Simulation summary

With r²SCAN, we obtain for the (211) surface of Hf4MoGe3 (hafnium molybdenum germanide) (space group I4/mcm) a surface energy of 2.07 J/m2. Calculations on the (110) surface of AlThF7 (aluminum thorium fluoride) (space group P212121) with r²SCAN yield a surface energy of 0.63 J/m2. Calculations on the (001) surface of ordered Sr0.5Ca0.5O2 (space group P4/mmm) with r²SCAN yield a surface energy of 0.27 J/m2. With r²SCAN, we obtain for the (101) surface of La2Ni3Ge5 (lanthanum nickel germanide) (space group Ibam) (no spin) a surface energy of 1.09 J/m2. With r²SCAN, we obtain for the (010) surface of intermetallic Mn2Fe3 (space group C2/c) a surface energy of 2.04 J/m2. With r²SCAN, we obtain for the (01-11) surface of Th2C (space group P-3m1) a surface energy of 1.05 J/m2. With r²SCAN, we obtain for the (20-21) surface of CaIr2P2 (calcium iridium phosphide) (space group P3221) a surface energy of 1.28 J/m2. Calculations on the (10-17) surface of CsScS2 (cesium scandium sulfide) (space group R-3m) with r²SCAN+rVV10 yield a surface energy of 0.48 J/m2. Calculations on the (20-1) surface of Nb2PSe2 (space group P21/m) with r²SCAN yield a surface energy of 0.57 J/m2. Calculations on the (011) surface of Na4Ag4GaAl7O16 (space group P1) with r²SCAN (remark: may be polar) yield a surface energy of 1.14 J/m2. Calculations on the (100) surface of Si5O4N4 (space group Pca21) with r²SCAN yield a surface energy of 2.21 J/m2. Calculations on the (12-31) surface of La2Pd12P7 (lanthanum palladium phosphide) (space group P-6) with r²SCAN+rVV10 yield a surface energy of 1.19 J/m2.